Simulation summary

61ZrO$_{2}$-39TiO$_{2}$ glass (mol%) | r²SCAN+rVV10 (remark: a learned potential made the glass) | density 4.986 g/cm³ | Young's modulus 143 GPa | mean coordination of the cations 6.31 | mean bond length 2.070 Å | formation energy -3.53 eV/atom
amorphous Si35Mg29Ta24Al12 oxide | a learned potential | density 4.105 g/cm³ | number density 74.53 atoms/nm³ | mean coordination of the cations 4.673
As$_{20}$Sb$_{50}$S$_{30}$ glass | r²SCAN with HSE06's shift (remark: a learned potential made the glass) | refractive index at 1550 nm 4.525
75.9SiO$_{2}$-14.4CaO-7.2MgO-2.6Al$_{2}$O$_{3}$ glass (mol%) | r²SCAN with HSE06's shift (remark: a learned potential made the glass) | calculated Tauc gap 6.65 eV | refractive index at 633 nm 1.546
As$_{24}$Si$_{13}$Ge$_{11.5}$Te$_{51.5}$ glass | a learned potential | density 4.847 g/cm³ | number density 30.50 atoms/nm³ | mean coordination 2.778
a-Hf28.1Lu7.1Zr4.4O30.2N30.2 | r²SCAN with HSE06's shift (remark: a learned potential made the glass) | calculated Tauc gap 3.14 eV | refractive index at 633 nm 2.445
Si$_{26}$Sb$_{5}$Te$_{51}$Se$_{18}$ glass | r²SCAN with HSE06's shift (remark: a learned potential made the glass) | refractive index at 1550 nm 2.830
45BaO-18.3B$_{2}$O$_{3}$-36.7SiO$_{2}$ glass (mol%) | r2SCAN (remark: a learned potential made the glass) | static dielectric constant 8.53